{"formula": "Ir₂LaGe₂", "sg": "I4/mmm, #139", "xc": "r²SCAN", "resistivity ρ at 300 K [μΩ cm]": 18}
{"formula": "RhK₃H₄F₁₀", "sg": "P1̄, #2", "xc": "r2SCAN+rVV10", "enthalpy of formation [eV per atom]": -2.2}
{"formula": "BeYB", "sg": "P6₃/mmc, #194", "xc": "r²SCAN", "crystal density [g/cm³]": 4.22, "formation energy with respect to competing phases [meV/atom]": 135, "cohesive energy [eV per atom]": 4.95, "total density of states (TDOS) at EF [per eV per atom]": 0.42}
{"formula": "ThSrAs₂", "sg": "R3̄m, #166", "xc": "r²SCAN", "ion-clamped dielectric constant": 11.05, "frequency of the softest optical mode at the Brillouin-zone center [cm-1]": 91, "frequency of the highest optical mode at the Γ point (LO–TO splitting included) [cm-1]": 204}